DFT results

NiNaAsO$_{4}$ (R$\bar{3}$), Cl-on-O substitution (Cl$_\text{O}$) (3-fold site), site fraction 1/24; GGA-PBEsol; total magnetic moment per cell 11 μ_B; maximum local spin moment 1.559 μ_B
CsClF$_{2}$ (R$\bar{3}$m), S-on-Cl substitution (S$_\text{Cl}$), site fraction 1/8; vdW-DF; total magnetic moment per cell 1 μ_B; maximum local spin moment 0.790 μ_B
BaSi2 (P4332), As substituting for Si, 1 in 16; r2SCAN+D3(BJ) (remark: doubtful: the moment doesn't fit the electron count, so bands are partly filled on this k-mesh); total magnetic moment per cell 0.758 μ_B; maximum local spin moment 0.057 μ_B
CdIn$_{2}$O$_{4}$ (cadmium indate) (I4$_{1}$/amd), Gd-on-In substitution (Gd$_\text{In}$), site fraction 1/8; GGA-PBEsol; total magnetic moment per cell 7 μ_B; maximum local spin moment 6.836 μ_B
ordered Hf$_{0.75}$Ti$_{0.25}$S$_{1.75}$Se$_{0.25}$ (Cm), neutral S vacancy (V$_\text{S}$) (site 3 of 7), 36 atoms/cell; rVV10; total magnetic moment per cell 1.984 μ_B; maximum local spin moment 0.407 μ_B
rhombohedral perovskite LAO, Pb-on-Al substitution (Pb$_\text{Al}$), Pb doping level: 25%; GGA-PBEsol (remark: doubtful: the moment doesn't fit the electron count, so bands are partly filled on this k-mesh); total magnetic moment per cell 0.757 μ_B; maximum local spin moment 0.154 μ_B
MgCd5Te6 (P-4m2), As substituting for Te (site 1 of 3), 1 in 12; GGA-PBEsol (remark: doubtful); total magnetic moment per cell 0.407 μ_B; maximum local spin moment 0.110 μ_B
sodium mercury fluoride NaHgF$_{3}$ (R3c), neutral Na antisite on the Hg site (Na$_\text{Hg}$), 40 atoms/cell; r2SCAN meta-GGA; total magnetic moment per cell 1 μ_B; maximum local spin moment 0.077 μ_B